Hf3CN2 in C2/m by PET-OMAD-S (machine-learned potential) (remark: without LO-TO splitting) → maximum zone-center phonon frequency (no LO-TO splitting) 635 cm⁻¹
Fe3Co7 in Amm2, +2% biaxial strain in the (001) plane by GGA-PBEsol → a 4.125 Å, cell length b 2.500 Å, unit-cell edge length c 20.92 Å, crystal density 8.931 g/cm³, average nearest-neighbor distance 2.428 Å, d_min(Fe–first shell) 2.433 Å